Calculated properties

Calculations on beta-GaAlO3 (space group C2/m) (+2.4% biaxial strain in the (010) plane, other dimensions held) with DFT-PBE yield an E_strain of 14.44 meV/atom and an average in-plane stress (σxx + σyy)/2 (tensile > 0) of 9.367 GPa.

With MACE-MPA-0 (machine-learned potential), we obtain for KLi₂AuO₂ (potassium lithium gold oxide) (space group Imm2, No. 44) (remark: without LO-TO splitting) an ω_max(Γ) of 724 cm^-1.

Calculations on Al₂InGaO₆ (aluminum indium gallium oxide) (space group P3̄m1, No. 164) (uniaxially strained by +2.25% along [0001]) with revPBE yield a calculated bandgap energy of 3.01 eV.

Calculations on VSn₃S₆Se₂ (space group P2/m, No. 10) ((001) plane strained biaxially by -1.6%) with DFT (LDA) yield a density of electronic states g(E) within roughly 0.4 eV on either side of the Fermi level of 0.342 states/eV per atom, an electron spin polarization in an energy window around EF of 40.60 % and a maximum spin magnetic moment on a single atom of 0.825 Bohr magnetons.